compound  space group  system  theory  remark  result  measured
MgCuSn2H6  Amm2  -  PBEsol  -  density of electronic states g(E) within roughly 0.2 eV on either side of the Fermi level 0.130 states/eV per atom  -
PbSi3C2Ge2  R3m  -  rev-vdW-DF2  -  density of electronic states g(E) within roughly 0.2 eV on either side of the Fermi level 0.194 states/eV per atom  -
body-centered cubic V  -  -  PBEsol  -  density of electronic states g(E) within roughly 0.2 eV on either side of the Fermi level 1.777 states/eV per atom; mean carrier speed at the Fermi energy 3.929 10⁵ m/s  -
ordered EuCd0.5Zn0.5  P4/mmm  -  PBEsol  doubtful  density of electronic states g(E) within roughly 0.2 eV on either side of the Fermi level 1.433 states/eV per atom; mean carrier speed at the Fermi energy 2.049 10⁵ m/s; spin polarization near E_F 65.08 %  -
HgInAl  F-43m  -  AM05  -  density of electronic states g(E) within roughly 0.2 eV on either side of the Fermi level 0.373 states/eV per atom; mean carrier speed at the Fermi energy 10.91 10⁵ m/s  -
W2ReS5Se  -  2D sheet  LDA  -  density of electronic states g(E) within roughly 0.2 eV on either side of the Fermi level 0.533 states/eV per atom; spin polarization near E_F 12.38 %; largest atomic spin magnetic moment 0.266 μB  -
SnGe5  P3m1  -  PBE  -  density of electronic states g(E) within roughly 0.2 eV on either side of the Fermi level 0.067 states/eV per atom  -
TiWRuAl2  I4mm  -1% uniaxial strain along [100]  r²SCAN  -  density of electronic states g(E) within roughly 0.2 eV on either side of the Fermi level 0.666 states/eV per atom; longitudinal stress in uniaxial tension (+) or compression (−) -0.875 GPa  -
IrPtSi2  Pmn2_1  +1% [100] uniaxial strain  r²SCAN+SOC  -  density of electronic states g(E) within roughly 0.2 eV on either side of the Fermi level 0.125 states/eV per atom  -
Ga2B2N3P  P3m1  -  r²SCAN+D3(BJ)  -  density of electronic states g(E) within roughly 0.2 eV on either side of the Fermi level 0.238 states/eV per atom  -
MoTaTe4  P-6m2  -  PBEsol  -  density of electronic states g(E) within roughly 0.2 eV on either side of the Fermi level 0.557 states/eV per atom  -
Ag2CuNbO4  P-6m2  -  PBE  doubtful  density of electronic states g(E) within roughly 0.2 eV on either side of the Fermi level 0.269 states/eV per atom  -
PdFe  Pm-3m  -  PBE  not the ground state  density of electronic states g(E) within roughly 0.2 eV on either side of the Fermi level 1.484 states/eV per atom; mean carrier speed at the Fermi energy 2.785 10⁵ m/s; spin polarization near E_F -81.96 %; largest atomic spin magnetic moment 3.165 μB  PdFe (CuAuI type, P4/mmm): ordered moment = 2.85 μB (for Fe)
rhombohedral Sb  -  (0001)-plane biaxial strain: +3.6%, cell clamped out of plane  PBE  doubtful  density of electronic states g(E) within roughly 0.2 eV on either side of the Fermi level 0.060 states/eV per atom  -
NbW2  Fmmm  -  PBEsol  -  density of electronic states g(E) within roughly 0.2 eV on either side of the Fermi level 0.443 states/eV per atom; mean carrier speed at the Fermi energy 8.313 10⁵ m/s  -
AgAsSe2  R-3m  -  MS2  -  density of electronic states g(E) within roughly 0.2 eV on either side of the Fermi level 0.110 states/eV per atom  -
TiTaNb2  Pmmm  at the lattice parameters of TiTaW2  PBEsol  -  density of electronic states g(E) within roughly 0.2 eV on either side of the Fermi level 1.487 states/eV per atom; mean carrier speed at the Fermi energy 4.414 10⁵ m/s  -
Al2PbSnO6  P4/mmm  -  LDA  doubtful  density of electronic states g(E) within roughly 0.2 eV on either side of the Fermi level 0.337 states/eV per atom  -
Ni2In3  P-3m1  -  r²SCAN  -  density of electronic states g(E) within roughly 0.2 eV on either side of the Fermi level 0.326 states/eV per atom  -
perovskite NaMoO3  -  -  r²SCAN  doubtful  density of electronic states g(E) within roughly 0.2 eV on either side of the Fermi level 0.210 states/eV per atom  -
Pb2BiTaO6  P4/mmm  -  LAK  -  density of electronic states g(E) within roughly 0.2 eV on either side of the Fermi level 0.147 states/eV per atom  -
TaN  P6_3mc  8 GPa  r²SCAN+SOC  -  density of electronic states g(E) within roughly 0.2 eV on either side of the Fermi level 0.179 states/eV per atom  -
CsCl-type GdCd  Pm-3m  at the lattice parameters of TmCd  PBEsol  -  density of electronic states g(E) within roughly 0.2 eV on either side of the Fermi level 1.075 states/eV per atom; mean carrier speed at the Fermi energy 3.038 10⁵ m/s; spin polarization near E_F 10.51 %; largest atomic spin magnetic moment 6.960 μB  -
CsCl-type SnSb  -  -  PBEsol  -  density of electronic states g(E) within roughly 0.2 eV on either side of the Fermi level 0.575 states/eV per atom; mean carrier speed at the Fermi energy 13.16 10⁵ m/s  -
CdIn2SnSb4  Cm  +1.5% biaxial strain in the (001) plane, other dimensions held  PBEsol  doubtful  density of electronic states g(E) within roughly 0.2 eV on either side of the Fermi level 0.058 states/eV per atom; ΔE vs. the undeformed cell 4.419 meV/atom  -
Na2Hg2CSe  P-6m2  -  PW91  doubtful: it relaxed to a cell whose proportions differ from the given one's by over 8%  density of electronic states g(E) within roughly 0.2 eV on either side of the Fermi level 0.331 states/eV per atom  -
CoNiCu2  Pmm2  -  LDA  -  density of electronic states g(E) within roughly 0.2 eV on either side of the Fermi level 1.101 states/eV per atom; mean carrier speed at the Fermi energy 2.401 10⁵ m/s; spin polarization near E_F -64.19 %; largest atomic spin magnetic moment 1.640 μB  -
BaPtCd  P-6m2  -  PBE  -  density of electronic states g(E) within roughly 0.2 eV on either side of the Fermi level 0.364 states/eV per atom; mean carrier speed at the Fermi energy 5.824 10⁵ m/s; arithmetic mean of the Voigt and Reuss shear moduli 9.83 GPa; Young's modulus (Voigt–Reuss–Hill average) 27.47 GPa; elastic stiffness constant C11 74.08 GPa; elastic stiffness constant C12 67.20 GPa  -
TaMnB2  Amm2  -  r²SCAN  -  density of electronic states g(E) within roughly 0.2 eV on either side of the Fermi level 0.255 states/eV per atom; mean carrier speed at the Fermi energy 4.110 10⁵ m/s; spin polarization near E_F 16.37 %; largest atomic spin magnetic moment 2.390 μB  -
VFeCoGe  F-43m  -  LAK  doubtful  density of electronic states g(E) within roughly 0.2 eV on either side of the Fermi level 0.356 states/eV per atom; mean carrier speed at the Fermi energy 2.296 10⁵ m/s; spin polarization near E_F 15.79 %; largest atomic spin magnetic moment 1.653 μB  -
B2 MgAg  Pm-3m  -  PBE  -  density of electronic states g(E) within roughly 0.2 eV on either side of the Fermi level 0.294 states/eV per atom; mean carrier speed at the Fermi energy 12.80 10⁵ m/s; isotropically averaged Drude plasma energy 8.398 eV; direction-averaged resistivity scaling figure of merit (ρ_0λ) 9.325 10⁻¹⁶ Ω m²  -
Ag2NiSn  Pmm2  -  PBEsol  -  density of electronic states g(E) within roughly 0.2 eV on either side of the Fermi level 0.481 states/eV per atom  -